First-principles data

formula  space group  measured  functional  formation energy per atom [eV atom⁻¹]
GeSi<sub>4</sub>C<sub>4</sub>Sn  P3m1  -  DFT-PBEsol  0.23
Ca<sub>3</sub>AsI<sub>3</sub>  Pm-3m  -  PET-MAD-S 1.6 (machine-learned potential)  -1.78
AuNaB<sub>2</sub>Te<sub>4</sub>  I422  -  DFT-PBE  0.11
bismuth sulfide  R-3m  Bi2S3 (orthorhombic, Pnma): formation enthalpy -143.1 kJ/mol (298 K)  DFT (r2SCAN)  0.30